HSE06 hybrid DFT predicts that the (11-20) face of RbLiPdF6 in P312 (10.5 Å film) has a calculated smallest direct gap of 0.902 eV.